Simulation summary

CoF2 adsorbed on the Co/Si termination of CoSi2(110) / detailed balance with unit sticking on r2SCAN+rVV10//rev-vdW-DF2 (remark: the same calculation in rev-vdW-DF2 missed its lab check on binding energies; some starts fell apart, so it may be short-lived) / common logarithm of the desorption rate coefficient k_des in s⁻¹ at 200 °C: -7.9 / common logarithm of the desorption rate coefficient k_des in s⁻¹ at 300 °C: -3.5 / common logarithm of the desorption rate coefficient k_des in s⁻¹ at 400 °C: -0.5
Al(Me-amd)Cl2 adsorbed on Al/Cu-terminated η2-CuAl(001) (axes b < c < a), Me-amd: N,N'-dimethylacetamidinate / detailed balance with unit sticking on rev-vdW-DF2 (remark: this method missed its lab check on binding energies) / common logarithm of the desorption rate coefficient k_des in s⁻¹ at 200 °C: -1.1 / common logarithm of the desorption rate coefficient k_des in s⁻¹ at 300 °C: 2.5 / common logarithm of the desorption rate coefficient k_des in s⁻¹ at 400 °C: 5.0
AlHF2 adsorbed on the Al-terminated Ni2Al3(10-11) surface / detailed balance with unit sticking on rev-vdW-DF2 (remark: this method missed its lab check on binding energies) / common logarithm of the desorption rate coefficient k_des in s⁻¹ at 200 °C: -6.9 / common logarithm of the desorption rate coefficient k_des in s⁻¹ at 300 °C: -2.7 / common logarithm of the desorption rate coefficient k_des in s⁻¹ at 400 °C: 0.2
AlF3/Rh(100) / detailed balance with unit sticking on optB88-vdW//rev-vdW-DF2 (remark: the same calculation in rev-vdW-DF2 missed its lab check on binding energies) / common logarithm of the desorption rate coefficient k_des in s⁻¹ at 200 °C: 1.5 / common logarithm of the desorption rate coefficient k_des in s⁻¹ at 300 °C: 3.9 / common logarithm of the desorption rate coefficient k_des in s⁻¹ at 400 °C: 5.6
MoO2I adsorbed on tetragonal MoSi2(110) with mixed Mo/Si termination / detailed balance with unit sticking on optB88-vdW//rev-vdW-DF2 (remark: the same calculation in rev-vdW-DF2 missed its lab check on binding energies) / common logarithm of the desorption rate coefficient k_des in s⁻¹ at 200 °C: -32.3 / common logarithm of the desorption rate coefficient k_des in s⁻¹ at 300 °C: -23.4 / common logarithm of the desorption rate coefficient k_des in s⁻¹ at 400 °C: -17.2
adsorbed AlI on θ-CuAl2(101) with mixed Al/Cu termination / detailed balance with unit sticking on optB88-vdW//rev-vdW-DF2 (remark: the same calculation in rev-vdW-DF2 missed its lab check on binding energies) / common logarithm of the desorption rate coefficient k_des in s⁻¹ at 200 °C: -3.6 / common logarithm of the desorption rate coefficient k_des in s⁻¹ at 300 °C: -0.2 / common logarithm of the desorption rate coefficient k_des in s⁻¹ at 400 °C: 2.2
Al(C2H5)2Cp adsorbed on Al-terminated D023-ZrAl3(110) / detailed balance with unit sticking on optB88-vdW//rev-vdW-DF2 (remark: the same calculation in rev-vdW-DF2 missed its lab check on binding energies; some starts fell apart, so it may be short-lived) / common logarithm of the desorption rate coefficient k_des in s⁻¹ at 200 °C: 4.4 / common logarithm of the desorption rate coefficient k_des in s⁻¹ at 300 °C: 6.9 / common logarithm of the desorption rate coefficient k_des in s⁻¹ at 400 °C: 8.6
IrF6/Ir(100) / detailed balance with unit sticking on optB88-vdW//rev-vdW-DF2 (remark: the same calculation in rev-vdW-DF2 missed its lab check on binding energies) / common logarithm of the desorption rate coefficient k_des in s⁻¹ at 200 °C: -10.7 / common logarithm of the desorption rate coefficient k_des in s⁻¹ at 300 °C: -6.1 / common logarithm of the desorption rate coefficient k_des in s⁻¹ at 400 °C: -2.8
MoO2Br2 adsorbed on the Si-terminated Mo5Si3(110) surface / detailed balance with unit sticking on r2SCAN+rVV10//rev-vdW-DF2 (remark: the same calculation in rev-vdW-DF2 missed its lab check on binding energies) / common logarithm of the desorption rate coefficient k_des in s⁻¹ at 200 °C: -15.6 / common logarithm of the desorption rate coefficient k_des in s⁻¹ at 300 °C: -9.6 / common logarithm of the desorption rate coefficient k_des in s⁻¹ at 400 °C: -5.4
SiHI3 adsorbed on Si-terminated HfSi(210) (axes b < c < a) / detailed balance with unit sticking on optB88-vdW//rev-vdW-DF2 (remark: the same calculation in rev-vdW-DF2 missed its lab check on binding energies; an adsorbate has partly split; some starts fell apart, so it may be short-lived) / common logarithm of the desorption rate coefficient k_des in s⁻¹ at 200 °C: -9.4 / common logarithm of the desorption rate coefficient k_des in s⁻¹ at 300 °C: -4.9 / common logarithm of the desorption rate coefficient k_des in s⁻¹ at 400 °C: -1.7
SiI3OC(CH3)(CHC(CH3)(O)) adsorbed on Ni/Si-terminated NiSi(010) (axes b < a < c) / detailed balance with unit sticking on rev-vdW-DF2 (remark: this method missed its lab check on binding energies; a lower, chelated state may have been missed) / common logarithm of the desorption rate coefficient k_des in s⁻¹ at 200 °C: -9.4 / common logarithm of the desorption rate coefficient k_des in s⁻¹ at 300 °C: -4.2 / common logarithm of the desorption rate coefficient k_des in s⁻¹ at 400 °C: -0.5
CH3C(CH2)CH3 adsorbed on the Hf/N termination of HfN(100) / detailed balance with unit sticking on r2SCAN+rVV10//rev-vdW-DF2 (remark: the same calculation in rev-vdW-DF2 missed its lab check on binding energies) / common logarithm of the desorption rate coefficient k_des in s⁻¹ at 200 °C: 2.3 / common logarithm of the desorption rate coefficient k_des in s⁻¹ at 300 °C: 4.8 / common logarithm of the desorption rate coefficient k_des in s⁻¹ at 400 °C: 6.6